Calculated properties

V4HfTiO10 [Amm2], neutral O vacancy (next to 1 Hf and 2 V), 48-atom cell, from the pure elements / r2SCAN+D3(BJ) / formation energy E_f: 6.4 eV